Calculated properties

formula & symmetry & method & result & observed \\
\hline
Tl2Ca(CO3)2 & R-3m, No. 166 & r2SCAN + spin-orbit coupling & valence-band spin splitting 0.00 meV; coefficient α of the SOC-induced valence-band spin splitting 0.00 eV Å; conduction band spin-splitting energy 0.00 meV; spin-splitting strength α in the conduction band 0.00 eV Å & - \\
La2YZrAs4 & P2/m, No. 10 & r2SCAN+rVV10 & elastic constant C44 73.8 GPa; elastic constant C55 73.7 GPa; elastic constant C66 54.8 GPa; elastic constant C15 -24.8 GPa; elastic constant C25 25.3 GPa; elastic constant C35 -0.6 GPa & - \\
silicon dioxide (SiO2) & I-43m, No. 217 & r²SCAN & average net Bader charge per Si atom 3.37 e; average net Bader charge per O atom -1.68 e & - \\
NbTe2 & Fmm2 & HSE & computed bandgap energy 0.00 eV & NbTe2 (phase not stated): band gap = 0 eV (metallic, no gap) \\